Calculated properties

formula; space group; method; bulk modulus [GPa]
Ga4Te2SeS; P3m1; PBE+D3(BJ); 30
NiCuAl2; P4/mmm; GGA-PBEsol; 152